crystal & symmetry & method & bulk modulus B_0 [GPa] & observed \\
\hline
Sc₂Au₃Sb₃ & Imm2, orthorhombic & DFT-r2SCAN & 84 & - \\
Co₇As & Fm3̄m, cubic & DFT-r2SCAN & 188 & - \\
LiSc2CoC4 & Immm & DFT-PBEsol & 166 & - \\
ScAsS & P3m1, trigonal & DFT-r2SCAN & 38 & - \\
AgZn₃ & Pm3̄m, cubic & DFT-r2SCAN & 98 & - \\
WOF₄ & I4, tetragonal & r2SCAN+rVV10 & 24 & - \\
HfW₂O₈ & C2/c, monoclinic & r2SCAN+U & 69 & HfW2O8 (α, P213): bulk modulus 69 GPa (298 K) \\
ZnAlSiN₃ & Cm, monoclinic & DFT-r2SCAN & 210 & - \\
GaAl4P5 & R3m & r2SCAN+rVV10 & 91 & - \\
Al₂TiO₅ & Pnma, orthorhombic & DFT-r2SCAN & 152 & - \\
MnNi₄Be₃ & P4/mmm, tetragonal & DFT-r2SCAN & 184 & - \\
LiSrPO4 & P31c & DFT-r2SCAN & 73 & - \\